Computed values

| Formula | Case | Functional | Result |
|---|---|---|---|
| aqueous species Al(C3H3O4)(H2O)4²⁺ | octahedral, singlet, ligand bound by 2 carboxyl O, protonated at carboxyl O; ligand, in any protonation state: malonate | B3LYP-D4/C-PCM with no outer waters | minimum Al–O_carboxyl bond distance 1.822 angstrom; max r(Al–O) for bound carboxyl O 1.912 angstrom; shortest aluminum–water bond length 1.910 angstrom; longest Al–water bond distance 1.924 angstrom |
| aqueous [Al(C3H2O4)2(H2O)2]⁻ | octahedral, singlet, ligand bound by 4 carboxyl O; ligand, in any protonation state: malonate | B3LYP-D4/C-PCM with no outer waters | minimum Al–O_carboxyl bond distance 1.852 angstrom; max r(Al–O) for bound carboxyl O 1.868 angstrom; Al–O(H2O) bond length 1.989 angstrom |